Simulation summary

Hf3TiO8 (I-42m) was studied in PBE+U (remark: doubtful: it includes the strain energy of another functional's geometry), where its enthalpy of mixing ΔH$_{mix}$ from the P42/nmc end members HfO$_{2}$ and TiO$_{2}$ equals -25.03 meV per atom.
Within PBE0, HfTiO4 (I41/a) (remark: doubtful: it includes the strain energy of another functional's geometry) is found to have an enthalpy of mixing ΔH$_{mix}$ from the P42/nmc end members HfO$_{2}$ and TiO$_{2}$ of -68.25 meV per atom.
ordered Hf$_{0.25}$Ti$_{0.75}$O$_{2}$ (#121) was studied in PBEsol (remark: doubtful: the cell and its end members may not have kept one structure), where its enthalpy of mixing ΔH$_{mix}$ from the P42/nmc end members HfO$_{2}$ and TiO$_{2}$ equals -8.655 meV per atom.